Computed values

formula  space group  theory  V/N [A^3/atom]
WAl₄  I4/m, #87  HISS+SOC  15
AgHg₂InSe₄  I4̄2m, #121  PET-MAD-S 1.6 (machine-learned potential)  29